r²SCAN run on Au5CdSi (P4/mmm) finished: energy above the convex hull of competing phases = 7 meV/atom, DOS at EF = 0.30 per eV per atom
r²SCAN run on PbSn3As4 (Cmmm) (remark: with spin-orbit coupling) finished: energy above the convex hull of competing phases = 42 meV/atom
r²SCAN+rVV10 run on PbSe2 (I4/mcm) (remark: with spin-orbit coupling) finished: energy above the convex hull of competing phases = 31 meV/atom
r²SCAN run on Cu4Zn5Al (P4/m) finished: energy above the convex hull of competing phases = 26 meV/atom, DOS at EF = 0.18 per eV per atom
r²SCAN run on W5Re3 (P-4m2) finished: energy above the convex hull of competing phases = 48 meV/atom, DOS at EF = 0.85 per eV per atom
r²SCAN+U run on CuZn4O5 (I-4) finished: energy above the convex hull of competing phases = 75 meV/atom
r²SCAN run on Pd5Cu2In2 (Cmcm) finished: energy above the convex hull of competing phases = 15 meV/atom, DOS at EF = 0.27 per eV per atom
r²SCAN run on Sc4NbV3Ir8Sb8 (P-4) finished: energy above the convex hull of competing phases = 6 meV/atom
r²SCAN run on Ni2Be3Si (R-3m) finished: energy above the convex hull of competing phases = 34 meV/atom, DOS at EF = 0.33 per eV per atom
r²SCAN run on Y3SbO3 (Pnma) finished: energy above the convex hull of competing phases = 46 meV/atom
r²SCAN+rVV10 run on Rb7Na3Er4(IO3)F21 (R3) finished: energy above the convex hull of competing phases = 37 meV/atom